Crystal & Case & Theory & Remark & Result \\
\hline
InGaZnO4 in a low-density amorphous state at 4.75 g/cm³ & H atom (neighbours In at 1.71 Å (which has 3 O); nearest O at 2.70 and 3.15 Å) at interstitial H (charge -1; as H on metal; nearest metals In at 1.7 Å, Zn at 2.8 Å, Ga at 3.6 Å and Ga at 3.8 Å) & LAK on r2SCAN geometries & such values missed their lab check, which had only other elements; a learned potential made the glass; usually not the lowest form at this charge & quadrupolar coupling C_Q(²H) 0.069 MHz; asymmetry parameter η of the electric field gradient tensor 0.02 \\
hydroxylated monoclinic ZrO2(-111) facet bearing 4.5 bridging OH groups per square nanometer & reaction OH* + BuSH → SBu* + H2O (BuSH = butanethiol), cell footprint 1.33 nm², gas pressure set to 10 Pa & transition-state theory on r2SCAN+rVV10 & not checked against measurements & Ea for desorption of the gaseous product (Arrhenius, 250 °C) 1.06 eV; lg(A/s⁻¹), desorption of the gaseous product, T = 250 °C 16.4; log10 k_des (k_des in s⁻¹) for the gaseous product at 250 °C 6.2 \\
β-Si3N4(0001) with surface densities of 6.0 nm⁻² for NH2 and 6.0 nm⁻² for NH & band of the antisymmetric Mo-Cl stretch of Cl bonded to Mo (mixed with the skeletal bend at Mo bonded to three Cl and two N; skeletal bend at Si bonded to four N; one mode per cell) at the reacting site after the step N-MoCl4* + NH3 → N-MoCl3(NH2)* + HCl (earlier: MoCl5 binds at N-H and loses Cl as HCl; one surface proton had also moved), simulation cell of 1.5 nm² & GGA-PBEsol & such values missed their lab check in r2SCAN+rVV10; the product may have lower forms; less sure, as it couples to atoms that were held & harmonic frequency ω 323 1/cm \\
non-crystalline SiO2 with 4.1 surface OH groups per square nanometer & reaction O-H* + Ru(tmm)(CO)3 → O-Ru(CO)3(tmm·H)* (Ru(tmm)(CO)3 = tricarbonyl(trimethylenemethane)ruthenium) at a full inhibitor layer of 1,2,4-triazole (bound by triazole + OH* → C2H2N3* + H2O; 3.4 per nm²), less one molecule per cell,, cell footprint 1.45 nm², gas pressure set to 10 Pa & transition-state theory on ωB97M-V//r2SCAN+rVV10 & not checked against measurements; one patch of a glass that a learned potential made; the product can fall back, so it assumes a further step that takes 1 s; the slab has a lower form; with estimated vibrations & log10 of the net turnover frequency in s⁻¹ at 150 °C, neglecting competing reactions -10.8; log10 of the net turnover frequency in s⁻¹ at 250 °C, neglecting competing reactions -10.5; log10 of the net turnover frequency in s⁻¹ at 350 °C, neglecting competing reactions -11.1 \\